Computed values

With r2SCAN+rVV10, we obtain for C12H12ClNO3 (P-1) a bulk modulus of 14 GPa.
Calculations on Rb3Ac2US6 (C2/m) with r2SCAN+rVV10 yield a volume of 31.3 Å³ per atom.
Calculations on WIr3 (Pmmn) with DFT (r2SCAN) yield a permittivity at 633 nm (ε1) of 17 and a permittivity at 633 nm (ε2) of 38.
With DFT (r2SCAN), we obtain for Ir2Ge5 (C2/c) a resistivity times mean free path along worst axis of 29.6 ×10⁻¹⁶ Ω m².
With DFT (r2SCAN), we obtain for NbV2W3 (C2/m) an electrons per atom (filled shells, Nb 4d) of 4.4, a band centre from the Fermi level (filled shells, Nb 4d) of -2.04 eV, an electrons per atom (filled shells, V 3d) of 3.9, a band centre from the Fermi level (filled shells, V 3d) of -1.34 eV, an electrons per atom (filled shells, W 5d) of 5.0 and a band centre from the Fermi level (filled shells, W 5d) of -2.48 eV.
Calculations on La3AgAu2 (P4/mmm) with DFT (r2SCAN) yield a colour CIELAB (L*) of 83, a colour CIELAB (a*) of -9, a colour CIELAB (b*) of 13 and a colour CIELAB (C*) of 16.
With DFT (r2SCAN), we obtain for NaTi2SbO6 (P4mm) a mean Bader charge (Na) of 0.90 e, a mean Bader charge (Ti) of 2.28 e, a mean Bader charge (Sb) of 2.01 e and a mean Bader charge (O) of -1.24 e.
Calculations on Er2O2S (P-3m1) with DFT (r2SCAN) yield a nearest neighbours (Er–O) of 2.23 Å and a nearest neighbours (Er–S) of 2.84 Å.
With DFT (r2SCAN), we obtain for BaMgIn2Ga2 (P-3m1) an electrons per atom (filled shells, Ba 5p) of 5.9, a band centre from the Fermi level (filled shells, Ba 5p) of -13.85 eV, an electrons per atom (filled shells, In 5s) of 1.2, a band centre from the Fermi level (filled shells, In 5s) of -5.51 eV, an electrons per atom (filled shells, In 5p) of 2.4 and a band centre from the Fermi level (filled shells, In 5p) of -2.99 eV.
Calculations on TlTi2(PO4)3 (R-3c) with r2SCAN shifted to the HSE06 gap yield a refractive index at 589 nm (across c) of 1.96 and a refractive index at 589 nm (along c) of 2.03.
Calculations on Ag2Nb4O7(SeO3)4 (P-1) with DFT (r2SCAN) yield a volume of 14.5 Å³ per atom.
With r2SCAN+U, we obtain for K3CuNi2F9 (C2/m) a nearest neighbours (Cu–F) of 1.90 Å, a nearest neighbours (Ni–F) of 1.99 Å and a nearest neighbours (K–F) of 2.80 Å.